tetragonal PdCrO₄ (I4₁md, tetragonal), Mo substituting for Cr, substituted fraction x = 1/4 / DFT (PBEsol) / substitution energy: -0.6 eV
rhombohedral VTa₂NbC₄ (R3̄m, rhombohedral), W substituting for Nb, substituted fraction x = 1/4 / PET-OMat-S (machine-learned potential) / substitution energy: 1.5 eV
orthorhombic CsBeCuS₂ (Cmme, orthorhombic), Mg substituting for Be, substituted fraction x = 1/8 / rVV10 (remark: doubtful: it includes the strain energy of another functional's geometry) / substitution energy: -0.7 eV
rhombohedral Cu₃NbS₃Se (R3m, rhombohedral), As substituting for Se, substituted fraction x = 1/4 / rev-vdW-DF2 (remark: doubtful: it includes the strain energy of another functional's geometry) / substitution energy: 1.7 eV
rhombohedral KNa₂SbCl₆ (R3, rhombohedral), Rb substituting for Na (site 1 of 2), substituted fraction x = 1/8 / MACE-MPA-0 (machine-learned potential) / substitution energy: -0.1 eV
tetragonal Ca₂BeN₂ (I4/mmm, tetragonal), C substituting for N, substituted fraction x = 1/10 / DFT (r2SCAN) / substitution energy: 4.0 eV
trigonal Mg₂SiO₄ (P3̄m1, trigonal), Bi substituting for Si, substituted fraction x = 1/6 / rSCAN (remark: doubtful: it includes the strain energy of another functional's geometry) / substitution energy: 8.3 eV
monoclinic GdNbO₄ (C2/c, monoclinic), Eu substituting for Gd, substituted fraction x = 1/4 / DFT (PBEsol) / substitution energy: 1.5 eV
Mg5Pt6Al (Immm), Au substituting for Pt (13-fold site), 1 in 12 / DFT (r2SCAN) (remark: doubtful) / substitution energy: 0.9 eV
cubic AgInSn (F4̄3m, cubic), Ga substituting for In, substituted fraction x = 1/8 / hybrid DFT (HSE06) (remark: doubtful: it includes the strain energy of another functional's geometry) / substitution energy: 0.2 eV
rock-salt SnTe (Fm-3m), Tl substituting for Sn, 1 in 16 / hybrid DFT (HSE06) (remark: doubtful: it includes the strain energy of another functional's geometry) / substitution energy: -0.2 eV
tetragonal SrCu₂O₂ (I4₁/amd, tetragonal), P substituting for O, substituted fraction x = 1/20 / DFT (r2SCAN) / substitution energy: 3.8 eV